First-principles data

Crystal & Symmetry & Case & Method & Result \\
\hline
PbGeTe6 & P4/mmm, No. 123 & +2.4% biaxial (110) strain at constant perpendicular cell length & DFT-PBEsol & mean density of states in a window of roughly ±0.2 eV centred on E_F 0.410 states/eV per atom; ⟨σ_∥⟩ (tension positive) 2.392 GPa \\
TaHf2Se6 & C2/m, No. 12 & - & MVS & calculated energy band gap 0.00 eV \\